First-principles data

[RPBE on r2SCAN geometries] Nb2N (P-31m), Zn migration by the vacancy mechanism, on Nb's site, paired with a vacancy of Nb (remark: the same calculation in r2SCAN missed its lab check): Ea for diffusion at constant cv = 2.78 eV
[optB86b-vdW on r2SCAN geometries] RuTi (Pm-3m), lithium diffusing by the vacancy mechanism, Ru-site substitutional–vacancy pair, vacancy also on the Ru site (remark: the same calculation in r2SCAN missed its lab check; an upper bound): Ea for diffusion at constant cv = 4.00 eV
[PBEsol on r2SCAN geometries] ZrSi2 (Cmcm), nickel diffusing by the vacancy mechanism, on Si's site, paired with a Si vacancy, axes c < a < b (remark: the same calculation in r2SCAN missed its lab check): Ea for diffusion at constant cv = 1.31 eV
[PBEsol on r2SCAN geometries] Ni2Si (Pnma), Sb migration by the vacancy mechanism, starting from Sb on Ni's site and a vacancy of Ni, whose lowest pair has Sb moved to Si's site, axes b < a < c (remark: the same calculation in r2SCAN missed its lab check; an upper bound): Ea for diffusion at constant cv = 0.93 eV
[RPBE on r2SCAN geometries] RhAl (Pm-3m), platinum diffusing by the vacancy mechanism, Rh-site substitutional–vacancy pair, vacancy also on the Rh site (remark: the same calculation in r2SCAN missed its lab check; an upper bound): Ea for diffusion at constant cv = 3.01 eV
[PBEsol on r2SCAN geometries] TiN (Fm-3m), calcium diffusing by the vacancy mechanism, Ti-site substitutional–vacancy pair, vacancy also on the Ti site (remark: the same calculation in r2SCAN missed its lab check): Ea for diffusion at constant cv = 3.84 eV
[PBEsol on r2SCAN geometries] W2C (P-31m), magnesium diffusing by the vacancy mechanism, W-site substitutional–vacancy pair, vacancy also on the W site (remark: the same calculation in r2SCAN missed its lab check): Ea for diffusion at constant cv = 3.17 eV
[optB86b-vdW on r2SCAN geometries] IrAl (Pm-3m), K migration by the vacancy mechanism, on Al's site, paired with a vacancy of Al (remark: the same calculation in r2SCAN missed its lab check; may not be converged with the cell's size; an upper bound): Ea for diffusion at constant cv = 2.32 eV
[PBEsol on r2SCAN geometries] VN (P-6m2), osmium diffusing by the vacancy mechanism, N-site substitutional–vacancy pair, vacancy also on the N site (remark: the same calculation in r2SCAN missed its lab check): Ea for diffusion at constant cv = 1.84 eV
[optB86b-vdW on r2SCAN geometries] TiSi (Pnma), zinc diffusing by the vacancy mechanism, on the Si site, paired with a V_Si, axes b < c < a (remark: the same calculation in r2SCAN missed its lab check): Ea for diffusion at constant cv = 2.85 eV
[optB86b-vdW on r2SCAN geometries] TaC (Fm-3m), beryllium diffusing by the vacancy mechanism, C-site substitutional–vacancy pair, vacancy also on the C site (remark: the same calculation in r2SCAN missed its lab check): Ea for diffusion at constant cv = 2.66 eV
[optB86b-vdW on r2SCAN geometries] HfC (Fm-3m), titanium diffusing by the vacancy mechanism, Hf-site substitutional–vacancy pair, vacancy also on the Hf site (remark: the same calculation in r2SCAN missed its lab check; a lower path may be missing): Ea for diffusion at constant cv = 5.04 eV
[DFT-r2SCAN] ScAl (Pm-3m), manganese diffusing by the vacancy mechanism, Al-site substitutional–vacancy pair, vacancy also on the Al site (remark: this method missed its lab check; the whole cell distorts, so it may depend on the cell's size; an upper bound): Ea for diffusion at constant cv = 2.78 eV
[DFT-r2SCAN] Ta2AlC (P63/mmc), In migration by the vacancy mechanism, on Al's site, paired with a vacancy of Al (remark: this method missed its lab check): Ea for diffusion at constant cv = 0.54 eV
[PBEsol on r2SCAN geometries] MoSi2 (I4/mmm), bismuth diffusing by the vacancy mechanism, Si-site substitutional–vacancy pair, vacancy also on the Si site (remark: the same calculation in r2SCAN missed its lab check; may not be converged with the cell's size): Ea for diffusion at constant cv = -0.05 eV
[PBEsol on r2SCAN geometries] NiSi2 (Fm-3m), potassium diffusing by the vacancy mechanism, Si-site substitutional–vacancy pair, vacancy also on the Si site (remark: the same calculation in r2SCAN missed its lab check): Ea for diffusion at constant cv = 0.44 eV
[PBEsol on r2SCAN geometries] OsAl (Pm-3m), Ga migration by the vacancy mechanism, on Os's site, paired with a vacancy of Os (remark: the same calculation in r2SCAN missed its lab check; an upper bound): Ea for diffusion at constant cv = 2.90 eV
[DFT-r2SCAN] WC (P-6m2), chromium diffusing by the vacancy mechanism, W-site substitutional–vacancy pair, vacancy also on the W site (remark: this method missed its lab check): Ea for diffusion at constant cv = 3.63 eV
[PBEsol on r2SCAN geometries] RuSi (Pm-3m), rhodium diffusing by the vacancy mechanism, Si-site substitutional–vacancy pair, vacancy also on the Si site (remark: the same calculation in r2SCAN missed its lab check; an upper bound): Ea for diffusion at constant cv = 2.12 eV
[PBEsol on r2SCAN geometries] NbC (Fm-3m), Sc migration by the vacancy mechanism, on Nb's site, paired with a vacancy of Nb (remark: the same calculation in r2SCAN missed its lab check; the ideal crystal is unstable in this method): Ea for diffusion at constant cv = 5.48 eV
[optB86b-vdW on r2SCAN geometries] RhSi (Pnma), Mn migration by the vacancy mechanism, on Rh's site, paired with a vacancy of Rh, axes b < a < c (remark: the same calculation in r2SCAN missed its lab check; an upper bound): Ea for diffusion at constant cv = 2.55 eV
[RPBE on r2SCAN geometries] NbSi2 (P6222), iron diffusing by the vacancy mechanism, Nb-site substitutional–vacancy pair, vacancy also on the Nb site (remark: the same calculation in r2SCAN missed its lab check; an upper bound): Ea for diffusion at constant cv = 4.33 eV
[optB86b-vdW on r2SCAN geometries] RuAl (Pm-3m), germanium diffusing by the vacancy mechanism, initial configuration Ge on Ru site plus V(Ru), ground-state pair has Ge shifted to the Al site (remark: the same calculation in r2SCAN missed its lab check; an upper bound): Ea for diffusion at constant cv = 1.73 eV
[PBEsol on r2SCAN geometries] IrO2 (P42/mnm), chromium diffusing by the vacancy mechanism, Ir-site substitutional–vacancy pair, vacancy also on the Ir site (remark: the same calculation in r2SCAN missed its lab check): Ea for diffusion at constant cv = 4.33 eV